Computed values

compound	space group	case	functional	remark	result
cubic Si	Fd-3m, cubic	Li interstitial at the (111) ISF, q = +1, with respect to the lowest-energy site in the bulk	PBEsol on rescaled r2SCAN geometries (VASP)	not checked against measurements	E<sub>seg</sub> (1.6 Å from the fault midplane, coordinated by 6 Si) -0.153 eV
α-Al2O3	R-3c	Y on Al's site, charge +1, spin 1/2, about C1 symmetry, nucleus: O with 3 Al at 1.86 to 1.95 Å and 1 Y at 2.14 Å, 2.25 Å from the atom with the most spin	HSE06	-	isotropic ¹⁷O hyperfine constant A<sub>iso</sub> -42.8 MHz; ¹⁷O anisotropic hfi parameter (A∥ − a)/2 -33.8 MHz; C<sub>Q</sub>(¹⁷O) -2.93 MHz; quadrupolar asymmetry parameter η<sub>Q</sub> 0.56; N↑ − N↓ in the atom's Voronoi cell 0.195 electrons; integrated s spin density inside the atomic PAW sphere 0.007 electrons
substitution of NH<sub>3</sub> for H<sub>2</sub>O in aqueous [Ca(H<sub>2</sub>O)<sub>8</sub>]²⁺ to form [Ca(NH<sub>3</sub>)(H<sub>2</sub>O)<sub>7</sub>]²⁺	-	-	ωB97M-V/SMD//B3LYP-D4 with 12 explicit outer waters	this method missed its lab check; the method's mean absolute error on like measurements is 1.8 log units	log10 of the stability constant at 25 °C 2.3; standard-state reaction Gibbs free energy (25 °C) -13.0 kJ/mol
adsorbed lutetium atom on the Al/Lu-terminated (100) facet of Al<sub>3</sub>Lu in the cubic L1_2 phase	-	bulk-terminated, minimum-surface-energy termination	r2SCAN	this method missed its lab check on pure metals' adatoms; uses lower magnetic states in which it wasn't relaxed	migration energy 0.11 eV; Arrhenius activation energy for diffusion (formation + migration), stoichiometric material at 300 °C 3.03 eV
OSG network (SiCOH) of composition Si<sub>30</sub>C<sub>10</sub>O<sub>55</sub>H<sub>30</sub> with a third as many CH3 groups as silicon atoms	-	reaction Si-CH3 + NH3 → Si-NH2 + CH4 of one molecule with one Si-CH3 bond, product of attack on Si (linked to 3 O, 1 C) with C leaving (linked to 3 H, 1 Si, at 109°/111°/112° to the bond), for one representative linkage of 1.83 Å	r2SCAN+rVV10	the glass is a bond-switching model	Bader charge on the attacked Si atom 3.23 e; partial charge (Bader) on the molecule's N -1.62 e
(0001) face of wurtzite-structure ZnO after hydroxylation, carrying 5.6 OH bridges per nm²	-	Cl atom (in Cl3Si; bonded to Si; one of 3 alike) of reacted SiCl4 (split into Cl3Si (on O) and Cl (on Zn)), at a coverage of 0.92/nm²	HSE06 ΔSCF on r2SCAN+rVV10 geometries	not checked against measurements; the slab has an unscreened polarization field; other products may be lower	Cl 2p3/2 BE shift (reference: Cl attached to Si in SiCl<sub>4</sub> vapor) -3.13 eV
BaSnO<sub>3</sub> with the perovskite structure	-	(111) layer biaxially strained by 0%, R-3c space group, pseudocubic axes a, b, c sorted from shortest to longest	LDA	the same calculation in r2SCAN+rVV10 missed its lab check; its symmetry isn't settled; r2SCAN+rVV10 missed a lab check of how strain shifts anatase's soft mode	a-axis soft-mode frequency 129 cm^-1; ω<sub>soft</sub> (E ∥ b) 129 cm^-1; soft TO mode frequency for E ∥ c 129 cm^-1; proportion of the ionic dielectric response along a arising from the soft phonon 0.11; b-axis soft-mode contribution normalized to the b-axis ionic dielectric constant 0.14; soft-mode share of the c-axis lattice permittivity 0.14
bare W(110)	-	C atom (in C4H10Ga; bonded to 2 H, C and Ga, and to W of the surface) of reacted GaEt3 (split into C4H10Ga (on W) and C2H5 (on W)), coverage 0.88 per nm²	r2SCAN ΔSCF on r2SCAN+rVV10 geometries	its lab check passed, but had no case like this; other products may be lower	C 1s BE (vs. E<sub>F</sub>, one-point calibration to experiment) 283.60 eV
P63mc 4H-SiC with 2.78% Bi occupancy of the C sublattice (1.3×10²¹ cm⁻³)	-	periodic neutral impurity centers of 3m symmetry, hexagonal site with a first shell of 4 Si, pristine r2SCAN lattice vectors, non-SOC calculation	TASK on r2SCAN geometries	the same calculation in HSE06 missed its lab check; another form is close in energy, and other methods may prefer it	m*<sub>e</sub>,opt of the undoped host in the RBA at matched carrier density 0.428 mₑ; unscreened plasma energy of the undoped host in the rigid-band approximation at the same electron concentration 2.08 eV
reaction MoCl* → Mo* + Cl* on Mo/N-terminated β-Mo2N(001)	-	-	RPBE//rev-vdW-DF2	this method puts whole depositions too far uphill	reaction energy for separately adsorbed reactants and products 0.76 eV
reaction Mo(CH<sub>3</sub>)Cl<sub>4</sub>* + H* → MoCl<sub>4</sub>* + CH<sub>4</sub>* on the Mo(110) surface	-	-	harmonic transition-state theory on optB88-vdW//rev-vdW-DF2	the same calculation in rev-vdW-DF2 missed its lab check on barriers; the path may rise further; only an estimate, as no saddle converged; a reactant or product has no intact minimum; further bonds break past the saddle	log10 k<sub>b</sub> (s⁻¹ per site, unit coverages) at 300 °C 2.4
single Cr atom on freestanding 1H-NbS<sub>2</sub> monolayer with an S divacancy formed by removing the top and bottom S atoms of one column	-	in its adsorbed configuration	rev-vdW-DF2	the same calculation in r2SCAN+rVV10 missed its lab check	d<sub>⊥</sub> from the sheet mid-plane 2.03 Å